Calculated properties

a substrate-free ZrO2 film 4 cation layers thick, cut parallel to the (111) plane of the non-polar Pbcn crystal (indexed on a 5.0 × 5.6 × 5.2 Å cell, bare) was studied in LDA on r2SCAN+rVV10 geometries (remark: not checked against measurements; the Pbcn crystal isn't quite a minimum; it may have no barrier to the lower form; only metastable), where its surface energy γ (mean of both faces) equals 1.46 J/m2, its relative energy ΔE referenced to monoclinic P21/c bulk equals 745.5 meV per cation and its unsigned vacuum potential jump ΔV_vac between opposite faces equals 0.00 eV.

Within r2SCAN+rVV10, an unsupported 8-cation-layer Hf0.5Zr0.5O2 (101) slab cleaved from the monoclinic P21/c phase (Hf and Zr in alternate planes, bare) (remark: not checked against measurements) is found to have a surface energy γ (mean of both faces) of 2.01 J/m2, a relative energy ΔE referenced to monoclinic P21/c bulk of 645.0 meV per cation and an unsigned vacuum potential jump ΔV_vac between opposite faces of 0.01 eV.

an unsupported 8-cation-layer (110) slab cleaved from ferroelectric o-HfO2 (Pca21) (polar axis c, with 1 × (O added as a peroxide) on each face per 36 Å² cell) was studied in one-shot HSE06 on r2SCAN+rVV10 orbitals and geometries (remark: not checked against measurements), where its surface energy γ (mean of both faces, relative to the crystal and free O2 at 0 K) equals 1.73 J/m2, its E_rel w.r.t. monoclinic P21/c bulk and O2(g) at 0 K equals 564.7 meV per cation, its parent-crystal ΔE vs. bulk monoclinic (P21/c) equals 71.9 meV per cation, its energy of the peroxide-bearing film minus that of the bare film and the O2 consumed, per added O equals 0.135 eV and its ionisation energy minus that of the adsorbate-free film (taken from the bulk valence band edge, mean of both sides) equals 1.41 eV.

a freestanding anatase (I41/amd) TiO2 (001) slab with 5 cation layers (bare) was studied in r2SCAN on r2SCAN+rVV10 geometries (remark: not checked against measurements), where its surface energy γ (mean of both faces) equals 1.18 J/m2 and its unsigned vacuum potential jump ΔV_vac between opposite faces equals 0.00 eV.